Computed values

Cd2OS (Cmc2_1, No. 36) by DFT-r2SCAN => spontaneous polarization 57.4 μC cm⁻², upper bound on the polarization switching barrier 19.8 meV per atom, polar well depth ΔE per atom (upper bound) 18.4 meV per atom, upper bound on the ideal switching field 9.3 MV/cm, nonpolar reference energy per atom above the polar state 18.4 meV per atom
F11OV3 (P2_1, No. 4) by r2SCAN+U+rVV10 => spontaneous polarization 21.6 μC cm⁻², upper bound on the polarization switching barrier 21.2 meV per atom
Al2Ca4O11Si2 (C2, No. 5) by DFT-r2SCAN => spontaneous polarization 9.2 μC cm⁻², upper bound on the polarization switching barrier 8.0 meV per atom, polar well depth ΔE per atom (upper bound) 8.0 meV per atom, upper bound on the ideal switching field 20.0 MV/cm, nonpolar reference energy per atom above the polar state 8.0 meV per atom
Mg3O7Sn2 (Cmc2_1, No. 36) by DFT-r2SCAN => spontaneous polarization 23.8 μC cm⁻², upper bound on the polarization switching barrier 68.6 meV per atom, polar well depth ΔE per atom (upper bound) 68.6 meV per atom, upper bound on the ideal switching field 90.8 MV/cm, nonpolar reference energy per atom above the polar state 68.6 meV per atom
Ba8PtSi2O14 (C2/m) by DFT-r2SCAN => spontaneous polarization 0.0 μC cm⁻²
Sr10O(PO4)6 (P3) by DFT-r2SCAN => spontaneous polarization 2.3 μC cm⁻², upper bound on the polarization switching barrier 1.2 meV per atom, polar well depth ΔE per atom (upper bound) 1.2 meV per atom, upper bound on the ideal switching field 9.1 MV/cm, nonpolar reference energy per atom above the polar state 1.2 meV per atom
BaLaON (Pmc21) by DFT-r2SCAN => spontaneous polarization 53.6 μC cm⁻², upper bound on the polarization switching barrier 23.0 meV per atom, polar well depth ΔE per atom (upper bound) 23.0 meV per atom, upper bound on the ideal switching field 7.7 MV/cm, nonpolar reference energy per atom above the polar state 23.0 meV per atom
Nb9O25P (C2, No. 5) by DFT-r2SCAN => spontaneous polarization 4.1 μC cm⁻², upper bound on the polarization switching barrier 0.6 meV per atom, polar well depth ΔE per atom (upper bound) 0.6 meV per atom, upper bound on the ideal switching field 2.6 MV/cm, nonpolar reference energy per atom above the polar state 0.6 meV per atom
CaO3Te (P2_1, No. 4) by DFT-r2SCAN => spontaneous polarization 14.7 μC cm⁻², upper bound on the polarization switching barrier 16.3 meV per atom, polar well depth ΔE per atom (upper bound) 16.3 meV per atom, upper bound on the ideal switching field 15.9 MV/cm, nonpolar reference energy per atom above the polar state 16.3 meV per atom
ClNZn2 (Pna2_1, No. 33) by DFT-r2SCAN => spontaneous polarization 4.3 μC cm⁻², upper bound on the polarization switching barrier 0.5 meV per atom, polar well depth ΔE per atom (upper bound) 0.5 meV per atom, upper bound on the ideal switching field 1.7 MV/cm, nonpolar reference energy per atom above the polar state 0.5 meV per atom
BaO3Pt (P6_3mc, No. 186) by DFT-r2SCAN => spontaneous polarization 35.3 μC cm⁻², upper bound on the polarization switching barrier 20.6 meV per atom, polar well depth ΔE per atom (upper bound) 20.6 meV per atom, upper bound on the ideal switching field 9.2 MV/cm, nonpolar reference energy per atom above the polar state 20.6 meV per atom
CuH4Na2O4 (Pna2_1, No. 33) by DFT-r2SCAN => spontaneous polarization 0.5 μC cm⁻², upper bound on the polarization switching barrier 12.4 meV per atom, polar well depth ΔE per atom (upper bound) 12.4 meV per atom, nonpolar reference energy per atom above the polar state 12.4 meV per atom